r2SCAN+rVV10 gives a TiO$_2$/ZrO$_2$ superlattice (rutile phase, (001) stacking) (1 and 1 cation planes in turn, stress-free, space group Cmc21, the ideal rutile cell's axes a ≤ b) (remark: not checked against measurements) a lattice constant a of 4.718 Å, a lattice constant b of 4.718 Å, a lattice constant c of 3.155 Å, a volume per formula unit of 35.10 Å³ and a largest deviation of a cell angle from 90° of 1.6 degrees.

DFT (LDA) gives the polar Pca2₁ phase of ZrO$_2$ with 6.25 cat.% Co and compensating vacancies on 3.12% of O sites (stress-free, one quasi-random Zr30Co2O62 cell) (remark: not checked against measurements) a lattice constant a of 5.193 Å, a lattice constant b of 5.009 Å and a lattice constant c of 5.049 Å.